monoclinic BeCuGaS3 [Cm, #8] was studied in r2SCAN, where its softest optical mode frequency at q = 0 (negative if unstable) equals 90.71 cm⁻¹.

MgFe2O3 [Immm] was studied in PBEsol, where its enthalpy of formation equals -1.5 eV per atom.

Within LDA, Li4IClBr2 [I-4] (remark: doubtful: it includes the strain energy of another functional's geometry) is found to have a ΔH_mix relative to Li2ClBr (I-42d) and Li2IBr (I-42d) of 6.612 meV per atom.

TiTa2Si2 [P4/mbm] was studied in PBEsol, where its B0 equals 205 GPa.

Within HSE06, orthorhombic HfZr2Ag [Cmmm, #65] is found to have an atomic volume of 22 Å³ per atom.

tetragonal Cs2SeF2Cl4 [I4/mmm, #139] (uniaxial [110] strain of +1.5%) was studied in DD-RSH-CAM, where its calculated band gap Eg equals 4.9 eV.

Within PET-OMAD-S (machine-learned potential), rhombohedral Ba2GaAl [R3m, #160] is found to have an atomic volume of 38 Å³ per atom.

Within vdW-DF-cx, Sr2Pd3Ge [R-3m] (remark: without LO-TO splitting) is found to have a highest optical phonon frequency at Γ of 204 cm⁻¹.

Within r2SCAN, monoclinic CuAgB2S2Se2 [C2, #5] ((010) in-plane biaxial strain of -0.8%) is found to have a softest optical mode frequency at q = 0 (negative if unstable) of 43.01 cm⁻¹, a mean electronic dielectric constant ε∞ of 8.095 and a n∞ (orientational average) of 2.845.

monoclinic SrTaP2O8 [C2/m, #12] ((001) in-plane biaxial strain of -1%) was studied in PBEsol, where its lattice constant a equals 8.158 Å, its lattice parameter b equals 5.269 Å, its unit-cell edge length c equals 7.489 Å, its density ρ equals 4.738 g/cm3, its average nearest-neighbor distance equals 1.659 Å and its min. P–1NN distance equals 1.509 Å.

cubic IrPdCuGa [F-43m, #216] was studied in HSE12s, where its D(E) averaged from about 0.2 eV below to about 0.2 eV above EF equals 0.260 states/eV per atom and its mean carrier speed at the Fermi energy equals 7.604 10⁵ m/s.

Within LDA, Mg2Cd3Se2Te3 [Imm2] is found to have a calculated band gap Eg of 0.8 eV.

Within LDA, tetragonal SrCa2LiN [P4/mmm, #123] (at the lattice parameters of SrCa2AgN) is found to have a D(E) averaged from about 0.2 eV below to about 0.2 eV above EF of 0.713 states/eV per atom.

CaCo2Si2 [I4/mmm] was studied in PBEsol, where its ρλ figure of merit for c-axis transport equals 11.91 10⁻¹⁶ Ω m².

orthorhombic ScRhPtAu [Pmmm, #47] was studied in SCAN (remark: doubtful: it includes the strain energy of another functional's geometry), where its enthalpy of formation equals -0.9 eV per atom.

Within r2SCAN, cubic MnFeSn2 [Fm-3m, #225] (remark: without LO-TO splitting) is found to have a highest optical phonon frequency at Γ of 148 cm⁻¹.